First-principles data

Ge7Si (P3m1, trigonal), (0001) in-plane biaxial strain of +3%, no out-of-plane cell relaxation by PET-MAD-S 1.6 (machine-learned potential) → lowest optical phonon at the zone centre (negative if imaginary) 50.56 cm⁻¹
HfZr3S8 (P-4m2) by DFT-LDA → lowest optical phonon at the zone centre (negative if imaginary) -59.68 cm⁻¹